Simulation summary

wurtzite GaN [P63mc], Li on Ga's site, charge -1, spin 1/2, about C3v symmetry, nucleus: Ga with 4 N at 1.88 to 1.97 Å, 3.87 Å from the atom with the most spin, mean of 6 alike; HSE06; CQ(⁶⁹Ga) -21.4 MHz; asymmetry parameter of the electric-field-gradient (EFG) tensor 0.24; spin-up minus spin-down electron count in the atom's Voronoi cell -0.001 electrons
molybdenum [Im-3m, cubic], under uniaxial strain perpendicular to (111), in-plane lattice parameters fixed; RPBE (remark: not checked against measurements; in r2SCAN an instability sets in before the peak); theoretical strength σth without Poisson contraction (uniaxial strain, first Cauchy stress peak) 40.7 GPa; engineering strain at the peak of the tensile stress–strain curve 30 %
diamond cubic Si [Fd-3m], Nb on Si's site, in its lowest form at each charge; DD-r²SCAN; charge-state +1 relaxation volume, Fermi level pinned to the valence band edge 0.8 Å3; V_rel (q = +1, EF = CBM) -2.0 Å3; change in formation energy per unit tensile biaxial strain in the (001) plane for charge state +1 with the Fermi level at the valence band maximum -6 meV/%; minimum ∂E_form/∂ε over orientations, uniaxial tension along [110] with lateral relaxation, charge state +1, Fermi level at Ev -61 meV/%; upper limit over orientations of the formation energy vs. tensile strain slope, uniaxial stress along [110], charge +1, Fermi energy at the valence band edge 55 meV/%
β-gallium oxide [C2/m, monoclinic], F–N complex (F(O)–N(O)), charge +1, spin 1/2, on the O site with 3 Ga at a mean 1.91 Å and the O site with 3 Ga at a mean 1.87 Å, about C1 symmetry, nucleus: Ga with 1 N at 1.93 Å and 4 O at 1.94 to 2.08 Å, 1.93 Å from the atom with the most spin; DD-PBE0 on HSE06 geometries; spin-up minus spin-down electron count in the atom's Voronoi cell -0.004 electrons
amorphous InGaZnO_x (In/Ga/Zn molar ratio 1/3/2), O atom (neighbours Ga at 1.85 Å (which has 4 O), Ga at 1.87 Å (4 O), Zn at 2.14 Å (3 O), Zn at 2.31 Å (4 O); 2.53 Å from the defect) at an O vacancy (charge 0; the missing O was bonded to 1 Ga and 3 Zn; nearest metals Zn at 1.4 Å, Ga at 1.6 Å, Zn at 2.0 Å, Zn at 2.0 Å and Ga at 3.1 Å), spectral broadening 1 eV, measured ZnO peak used as the energy calibration standard; LAK with a full core hole on r²SCAN geometries (remark: not checked against measurements; a learned potential made the glass); O K-edge absorption cross section at the 1st of 2 peaks 1.35 Mb; O K-edge absorption cross section at the 2nd of 2 peaks 0.43 Mb
amorphous InGaZnO_x (In/Ga/Zn molar ratio 4/1/1), Ga atom (bonded to 5 O; 3.94 Å from the defect) at an O vacancy holding two H (charge +2; as one H on metal and a hydroxyl; the missing O was bonded to 2 In, 1 Ga and 1 Zn; nearest metals In at 1.6 Å, Ga at 2.4 Å, In at 2.5 Å, Zn at 2.8 Å and In at 3.7 Å); HSE06 on r²SCAN geometries (remark: such values missed their lab check; a learned potential made the glass); ⁷¹Ga NMR quadrupolar coupling parameter C_Q 12.7 MHz
amorphous InGaZnO_x (In/Ga/Zn molar ratio 2/1/1), O atom (bonded to 3 In and 1 Zn; 2.87 Å from the defect) at an O vacancy holding one H (charge +1; as H on metal; the missing O was bonded to 1 In, 1 Ga and 2 Zn; nearest metals In at 1.9 Å, Zn at 2.0 Å, Zn at 2.1 Å, Ga at 2.2 Å and Ga at 3.6 Å); LAK on r²SCAN geometries (remark: such values missed their lab check; a learned potential made the glass); oxygen-17 quadrupolar coupling C_Q -1.75 MHz
HF-mediated Ta–O bond scission in the Ta2O5 model cluster TaO(OH)2-OTaO(OH)2 in water, extra explicit H2O: 3, etchant: 1 mol/L, path: alternative to lowest found, mechanism: metal binds incoming group first; PBE0-D3(BJ)/SMD//B3LYP-D4 (remark: this method missed its lab check; the metal has fewer neighbors than in many solids, so may react far more easily than its film; the metal may hold too few waters; ωB97M-V's barriers on metals are below measured ones; forms with a further bridge, which can be much lower, were left out); ΔG‡(25 °C, largest rise from reactants or any earlier minimum) 85.4 kJ/mol
the gas-phase ion-pair formation e⁻ + SiF2(NiPr2) → SiF(NiPr2)⁺ + F⁻ + e⁻; r²SCAN-D4//ωB97X-D3(BJ) (remark: not checked against measurements); thermodynamic threshold (T = 0 K) 9.57 eV
α-Al2O3 [R-3c], Ca on Al's site, net spin 2 μB at charge +1 and 1 μB at charge 0; HSE06 (remark: the carrier changes its orbital on the way; from an extrapolated curve; such barriers missed their lab check, and real ones can be far lower); classical barrier for hole capture at charge state 0 (configuration-coordinate diagram) 0.07 eV; Marcus barrier height for hole trapping at the defect with charge 0 0.09 eV
methylated amorphous SiO2 with 2.8 × 10¹⁴ Si-CH3/cm² and 1.4 × 10¹⁴ OH/cm² (SiOCH model), tris(acetylacetonato)ruthenium adsorbed on a full inhibitor layer of (dimethylamino)trimethylsilane (bound by SiMe3(NMe2) + H* → SiC3H9* + C2H7N; 0.7 per nm²), A = 1.45 nm² per cell; optB88-vdW//r²SCAN+rVV10 (remark: not checked against measurements; crowded by its periodic images; one patch of a glass that a learned potential made; the slab may have a lower form); molecular ΔE_ads (negative for binding) -1.53 eV
an interstitial O2 molecule in amorphous Ga-Zn oxide (Ga:Zn = 1:2), at a site beside a void where it rests at charge 0 as a triplet O2 molecule, with O bonded to no metal, and O bonded to no metal; HSE06 (relaxed in HSE06) (remark: a learned potential made the glass; not checked against measurements, and a related check on crystals missed; one site in one model; includes a lasting rearrangement of the glass); (0/−) thermodynamic transition level below the conduction band edge 0.50 eV; (−/2−) thermodynamic transition level below the conduction band edge 0.76 eV
Si dangling bond with three C neighbors and an added F atom near the polar 4H-SiC/SiO2 interface in model 2, 0.8 Å into the 4H-SiC from its (0001) silicon-face interface with SiO2 (interface 1); r2SCAN (remark: one site in one model; shallow levels aren't counted; a lower structure may be missing); energetically favored charge state across the whole 4H-SiC bandgap 0.00 e
gas-phase reaction Fe(nacnac)3 → Fe(nacnac)2 + nacnac, nacnac: N,N'-dimethyl-2,4-pentanediiminato; a collision-limit estimate on r²SCAN-D4//PBE0-D3(BJ) (remark: not checked against measurements; the functionals disagree widely; a ground state's spin is unsure); upper-bound log10 k(p→∞) at 200 °C, with k in s⁻¹ 6.3; upper-bound log10 k(p→∞) at 300 °C, with k in s⁻¹ 9.5; upper-bound log10 k(p→∞) at 400 °C, with k in s⁻¹ 11.8
clean (0001) surface of ruthenium, inhibitor layer of p-toluidine (bound by toluidine → C7H8N* + ½ H2), surface cell area 1.57 nm², 0.6 molecules nm⁻²; r²SCAN+rVV10; E_vac − EF 4.43 eV
Ti–Br bond cleavage in adsorbed TiBr, leaving Ti* and Br*, on Al3Ti(110) with Al termination; harmonic transition-state theory on optB88-vdW//rev-vdW-DF2 (remark: the same calculation in rev-vdW-DF2 missed its lab check on barriers; the program warned about an electronic state; the saddle has no imaginary mode on a rigid slab); log₁₀ of the forward rate constant kf (s⁻¹) at 200 °C -0.4; log₁₀ of the forward rate constant kf (s⁻¹) at 300 °C 1.9; log₁₀ of the forward rate constant kf (s⁻¹) at 400 °C 3.5
gas-phase dissociative electron attachment e⁻ + Ru(allyl)(CO)3 → Ru(CO)3 + allyl⁻; r²SCAN-D4//ωB97X-D3(BJ) (remark: not checked against measurements); thermodynamic threshold (T = 0 K) 2.19 eV
amorphous InGaZnO4 (a-InGaZnO4), Ga atom (bonded to 4 O; 3.59 Å from the defect) at an O vacancy (charge 0; the missing O was bonded to 3 In and 1 Zn; nearest metals Zn at 1.6 Å, In at 1.6 Å, In at 2.3 Å, In at 2.5 Å and Ga at 3.6 Å); LAK on r²SCAN geometries (remark: such values missed their lab check; a learned potential made the glass); ⁷¹Ga NMR quadrupolar coupling parameter C_Q -12.1 MHz
bare copper (100) facet, etch step SF6(g) → 2 F (each on 2 Cu) + SF4 (on 1 Cu), where the SF4 is held only through its F, with no bond from its S to the surface (SF6 breaking its S-F bond), surface area of 1.01 nm² per cell; r²SCAN+rVV10 (remark: a structure isn't fully relaxed); net Bader charge on the reacting Cu atom at the saddle point 0.10 e; net Bader charge on the reacting S atom at the saddle point 3.31 e; net Bader charge on the reacting F atom at the saddle point -0.61 e
β-silicon nitride, Rh interstitial (Rh(i)), total magnetic moment 1 μB for q = 0 and 0 μB for q = -1; HISS (remark: the carrier changes its orbital on the way; such barriers missed their lab check, and real ones can be far lower); classical electron trapping barrier from configuration-coordinate potential energy curves, defect charge 0 before capture 0.12 eV; electron capture barrier from Marcus theory (initial charge state 0) 0.09 eV
the gas-phase ion-pair formation e⁻ + Si(OH)2(OEt)2 → Si(OH)2(OEt)⁺ + OEt⁻ + e⁻; ωB97M-V//ωB97X-D3(BJ) (remark: not checked against measurements); thermodynamic threshold (T = 0 K) 10.01 eV
substrate-free Hf0.5Zr0.5O2 film 8 cation layers thick, cut parallel to the (-101) plane of the monoclinic P21/c crystal, alternating Hf/Zr layers, coverage of 5 H2O per 35 Å² surface cell on each side; r²SCAN on r²SCAN+rVV10 geometries (remark: the same calculation in r2SCAN+rVV10 missed its lab check); surface formation energy (mean of both faces, relative to the crystal and free H2O at 0 K) -0.84 J m⁻²; energy of adsorption on the initially bare film, per H2O (negative when energetically favoured) -1.034 eV
Ti + Ag system (two neutral atoms in free space), unrestricted formalism, lowest electronic state obtained; scalar-relativistic r²SCAN; ⟨S²⟩ at 0.25 Å 0.75; ⟨S²⟩ at 0.3 Å 0.76; ⟨S²⟩ at 0.35 Å 0.75; ⟨S²⟩ at 0.4 Å 0.75; ⟨S²⟩ at 0.45 Å 0.75; ⟨S²⟩ at 0.5 Å 0.78
hydrogen transfer from adsorbed SiH2N(C(CH3)(NCH3))(CH3) to the Ru/Si-terminated CsCl-type RuSi(110) surface leaving adsorbed SiHN(C(CH3)(NCH3))(CH3); harmonic transition-state theory on r²SCAN+rVV10//rev-vdW-DF2 (remark: the same calculation in rev-vdW-DF2 missed its lab check on barriers); log₁₀ of the forward rate constant kf (s⁻¹) at 200 °C 8.4; log₁₀ of the forward rate constant kf (s⁻¹) at 300 °C 9.3; log₁₀ of the forward rate constant kf (s⁻¹) at 400 °C 9.9; log10 of the reverse reaction rate per site in s⁻¹ at unit coverages and 300 °C 10.5